{"compound": "amorphous In-Ga oxide (In:Ga = 1:2)", "system": "Ga atom (bonded to 5 O; 3.81 Å from the defect) at an O vacancy (charge +2; the missing O was bonded to 4 Ga; nearest metals Ga at 2.1 Å, Ga at 2.1 Å, Ga at 2.1 Å, Ga at 2.2 Å and Ga at 3.3 Å)", "method": "DFT-r2SCAN", "remark": "such values missed their lab check; a learned potential made the glass", "⁷¹Ga QCC (C_Q) [MHz]": 11.0, "EFG asymmetry parameter η": 0.59}
{"compound": "amorphous InGaZnO4 of low density (5.24 g/cm³)", "system": "Ga atom (bonded to 4 O; 3.86 Å from the defect) at interstitial H (charge -1; as a hydroxyl; nearest metals Ga at 2.4 Å, Zn at 2.5 Å, Zn at 2.5 Å, In at 2.6 Å and In at 3.1 Å)", "method": "HSE06 on r2SCAN geometries", "remark": "such values missed their lab check; a learned potential made the glass; metals trap two of the electrons, and in HSE06 such forms are almost never as stable as charge +1; includes a lasting rearrangement of the glass", "⁷¹Ga QCC (C_Q) [MHz]": 15.7}